Computed values

[PBEsol against the same mixture relaxed again] rhombohedral Mg₃WO₆ (R3̄), compare: mixture: ΔE vs. competing-phase mixture (PBEsol) = 29 meV atom⁻¹
[r2SCAN] triclinic NaYP₂S₆ (P1̄): magnetization M = 0.00 μ_B/atom
[r²SCAN+rVV10] monoclinic CsAgSiTe₃ (C2/m): formation energy from the elements = -0.45 eV atom⁻¹
[PBEsol] monoclinic Hf₄Ti₂C₂N₃ (C2/m): formation energy from the elements = -1.44 eV atom⁻¹